Computed values

Compound	System	Functional	Remark	Average length of the stretching bonds [angstrom]
α-cristobalite SiO₂(101) slab bearing 4.9 single silanols (≡Si-OH) per square nanometer of surface	band of the Si-O stretch of OH bonded to Ru and Si (mixed with the bend of CH bonded to two C and Ru; one mode per cell) at the reacting site after the step O-H* + RuCp2 → O-Ru(C5H5)* + CpH, 1.6 nm² per periodic cell	GGA-PBEsol	the product may have lower forms	1.671
otherwise H-terminated Si(110)	band of the Ge-Si stretch of SiH3 bonded to Ge (one mode per cell) at the reacting site after the step Si2H6(g) → SiH3* + SiH3* (at two bonded surface atoms (bare Si and bare Ge)), 1.3 nm² per periodic cell	GGA-PBEsol	the product may have lower forms	2.394